{"formula": "Cu4S4Zr", "sg": "I-42m", "xc": "r2SCAN+rVV10", "mass per unit volume [g cm⁻³]": 4.83, "formation energy ΔEcp relative to the most competing phases [meV per atom]": 71, "energy of cohesion [eV/atom]": 4.56}
{"formula": "InSbSe", "sg": "P-3m1", "xc": "r2SCAN+rVV10", "mass per unit volume [g cm⁻³]": 5.53, "formation energy ΔEcp relative to the most competing phases [meV per atom]": 27, "energy of cohesion [eV/atom]": 3.11}
{"formula": "FeLaO4Sr", "sg": "P4/nmm", "xc": "r2SCAN+U", "mass per unit volume [g cm⁻³]": 6.00, "formation energy ΔEcp relative to the most competing phases [meV per atom]": -16}
{"formula": "YMnAl", "sg": "Imma", "xc": "DFT-r2SCAN", "mass per unit volume [g cm⁻³]": 4.69, "formation energy ΔEcp relative to the most competing phases [meV per atom]": -14, "energy of cohesion [eV/atom]": 4.03, "density of states at the Fermi level [per eV per atom]": 0.79}